First-principles data

pentaniobium trisilicide (111) surface [I4/mcm] | r²SCAN | surface energy: 2.39 J/m²
Mg$_3$O$_{12}$Si$_4$ [Cc] | r²SCAN | electronic permittivity by r2SCAN: 2.39
MnNi$_2$ [I4$_1$/amd] | r²SCAN (remark: the magnetic order is undecided) | largest atomic moment: 3.56 μB | magnetisation: 1.65 T | size of the spin polarisation at Fermi level: 35 % | lead of parallel spins over the best other order: 2 meV per magnetic atom
Ag$_2$Mg$_4$Sr [P4$_2$/mnm] | RPBE | adsorption energy of OH by RPBE: -1.98 eV | adsorption energy of Cl by RPBE: -2.68 eV | adsorption energy of Cl less that of OH by RPBE: -0.701 eV
ordered FeGa$_{0.25}$Al$_{0.75}$ [Pmmm], double counting: fixed, kelvin: 600 | r2SCAN+DMFT at 600 K with a fixed double counting, paramagnetic | paramagnet's gap by DMFT: 0.0 eV
BiLi$_8$Mg$_{48}$O$_{64}$Sc$_7$ [I4/mmm] | r²SCAN | net moment: 0.00 μB per atom
Ca$_3$GaN$_3$ (0001) surface [P6$_3$/m] | r²SCAN | ionization potential: 4.12 eV
GeVZr (001) surface [I4/mmm] | RPBE | adsorption energy of H by RPBE: -0.42 eV | adsorption energy of OH by RPBE: -1.503 eV | adsorption energy of H less that of OH by RPBE: 1.09 eV
MnCoP2 [Pmc21] | r²SCAN | density: 6.25 g/cm³ | energy above competing phases: 55 meV/atom | cohesive energy: 4.21 eV/atom | states at Fermi level: 0.41 per eV per atom
In$_2$Mg$_2$Te$_5$ [P$\bar{3}$m1] | HSE | calculated least direct gap: 1.11 eV | calculated band gap with spin-orbit coupling: 0.83 eV
Ag$_2$Ba$_3$S$_4$ [C2/m] | r2SCAN+rVV10 | density: 5.32 g/cm³ | energy above competing phases: 10 meV/atom | cohesive energy: 4.49 eV/atom
Ge$_2$N$_3$Na (010) surface [Cmc2$_1$] | r²SCAN | surface energy: 1.53 J/m²